1. Cd3Zn5Te8 (P1), As substituting for Te (site 7 of 8), 1 in 16: DFT (r2SCAN) substitutional energy 1.3 eV